Simulation summary

r2SCAN on HSE06 geometries gives an O vacancy paired with Ga on the Al site in theta-Al₂O₃ (charge +1, spin 1/2, on the Al site with 4 O at a mean 1.77 Å and the O site with 3 Al at a mean 1.83 Å, about Cs symmetry) (remark: this charge is never the stable one) a total net spin on aluminum atoms of 0.16 electrons, a total net spin on gallium atoms of 0.48 electrons and a total net spin on oxygen atoms of 0.36 electrons. PBEsol on HSE06 geometries gives S on the N site in w-AlN (charge 0, spin 1/2, about Cs symmetry) a total net spin on aluminum atoms of 0.61 electrons, a total net spin on nitrogen atoms of 0.39 electrons and a total net spin on sulfur atoms of 0.00 electrons. PBEsol on HSE06 geometries gives Al on Ga's site next to F on N's site in wurtzite GaN in P63mc (charge +1, spin 1/2, about Cs symmetry) (remark: this charge is never the stable one) a total net spin on aluminum atoms of 0.01 electrons, a total net spin on fluorine atoms of 0.12 electrons, a total net spin on gallium atoms of 0.49 electrons and a total net spin on nitrogen atoms of 0.38 electrons.